First-principles data

[r²SCAN] Pd5NiAs4 in #12: V/N = 16.1 Å³ per atom